- Rh8HfSb2 (Immm): r2SCAN meta-GGA volume 16 Å³ per atom
- Al4Au3Sr (P4/mmm): r2SCAN meta-GGA resistivity times mean free path along worst axis 21.9 ×10⁻¹⁶ Ω m²